[GAM] ZnB2SiO6 (R-3): theoretical electronic band gap = 4.9 eV